atomic N adsorbed on Mo(110) precovered with 2.9 (CH3)3CN per nm², 1.75 nm² cell by rev-vdW-DF2 -> shortest bond from adsorbate N to surface Mo 1.96 Å